1. wurtzite GaN [P63mc], B on N's site, charge -1, 1 unpaired electron, no free-carrier scattering, 1e20 defects/cm³: PBEsol (partly with r2SCAN force constants) + T-matrix and Boltzmann transport (remark: the same calculation in r2SCAN missed its lab check on dopants that give free carriers; the defect's scattering is probably a little low; leaves out scattering by the defect's spin or reorientation; the change in the bonds probably reaches beyond the atoms calculated; from a small supercell, whose images affect the defect strongly) ⟨τ<sub>ph</sub>-def⁻¹⟩ at 1 THz 0.47 ns⁻¹, ⟨τ<sub>ph</sub>-def⁻¹⟩ at 1.5 THz 2.6 ns⁻¹, ⟨τ<sub>ph</sub>-def⁻¹⟩ at 2 THz 9.7 ns⁻¹, ⟨τ<sub>ph</sub>-def⁻¹⟩ at 3 THz 64 ns⁻¹, ⟨τ<sub>ph</sub>-def⁻¹⟩ at 4 THz 68 ns⁻¹, ⟨τ<sub>ph</sub>-def⁻¹⟩ at 6 THz 42 ns⁻¹